DFT results

the Ir2 Mg1 Sc3(110) surface [#123] (d_slab = 6.6 Å) was studied in HSE06, where its calculated VBM–CBM gap equals 0.00 eV.
Within HSE06, V1 W1 [#129] is found to have a calculated VBM–CBM gap of 0.00 eV.
Within HISS, the K1 O2 Tl1(11-20) surface [#166] (d_slab = 6.9 Å) is found to have a calculated VBM–CBM gap of 3.45 eV.
Within r²SCAN, the Cd2 S1 Te1(11-20) surface [#160] (d_slab = 8.7 Å) is found to have a calculated VBM–CBM gap of 1.82 eV.
the B1 Mn2 Rh6(111) surface [#225] (d_slab = 4.5 Å) was studied in HSE06, where its calculated VBM–CBM gap equals 0.00 eV.
Within r²SCAN, Ag2TeI6 [P-31m] is found to have a calculated VBM–CBM gap of 1.51 eV.
Within r²SCAN, the Cu4 P2 Sc1(11-20) surface [#166] (d_slab = 3.9 Å) is found to have a calculated VBM–CBM gap of 0.00 eV.
the Pt1 Ru1 Ta2(100) surface [#139] (d_slab = 6.1 Å) was studied in HSE06, where its calculated VBM–CBM gap equals 0.00 eV.
Fe4 Pd2 Pt3 [#42] was studied in HISS, where its calculated VBM–CBM gap equals 0.00 eV.
The (100) surface of Nb3W3Mo2 [Immm] (9.0 Å film) was studied in r²SCAN, where its calculated VBM–CBM gap equals 0.00 eV.
Within HSE06, a (101) film of Si1 W1 (approximately 11 Å thick, with Ge on the outermost Si sites) is found to have a calculated VBM–CBM gap of 0.00 eV.
Within HSE06, the Ir1 La2(10-10) surface [#164] (d_slab = 10.9 Å) is found to have a calculated VBM–CBM gap of 0.00 eV.